Simulation summary

With r2SCAN+rVV10, we obtain for a Sn atom (bonded to 4 N, and to O of the surface) of intact adsorbed Sn(NMe2)4 on clean MgO(100) slab (at a coverage of 0.71/nm²) a smallest bonded Sn–N distance of 2.10 Å, a largest bond length d(Sn–N) of 2.15 Å, a bond length between adsorbate Sn and surface O of 2.25 Å and a perpendicular height above the outermost heavy atom of the adsorbate-free substrate of 2.6 Å.